Simulation summary

compound & case & functional & remark & result \\
\hline
a free-standing (101) film of 6 cation layers cut from polar orthorhombic (Pmn21) HfO2 & indexed on a 3.4 × 5.1 × 3.8 Å cell, with 1 H2O taken up on each face per 26 Å² cell, faces named by its polarization as cut & r²SCAN+rVV10 & this method missed its lab check; the film left that phase as it relaxed, and what it became depends on the search; rough, as the bare film leaves this phase & reaction energy per H$_{2}$O taken up by the bare film (negative if exothermic) -1.874 eV \\
freestanding Hf$_{0.5}$Zr$_{0.5}$O$_{2}$ membrane with (100) faces and 8 cation layers, derived from the tetragonal P42/nmc polymorph & hkl for a 3.6 × 3.6 × 5.2 Å cell, Hf/Zr planes alternating, 2 × (O → 2 F) per face per 37 Å² & one-shot HSE06 on r²SCAN+rVV10 orbitals and geometries & not checked against measurements; the bare film is only metastable; it may have no barrier to the lower form; only metastable & total-energy change per oxygen atom of the bare film replaced by 2 F, with uptake of HF and release of H$_{2}$O (exothermic if negative) -2.324 eV; change in ionization potential relative to the bare film (from the bulk VBM, averaged over both surfaces) 2.68 eV \\
freestanding ZrO$_{2}$ membrane with (111) faces and 10 cation layers, derived from the polar oIII polymorph (Pca2_1) & polar axis [001], positive face: F⁻ added, negative face: O → F, 1 each per 46 Å² & r²SCAN on r²SCAN+rVV10 geometries & not checked against measurements; the bare film is only metastable & formation energy per surface charge pair from the bare film and HF, with H$_{2}$O as byproduct (negative values are favorable) -4.039 eV \\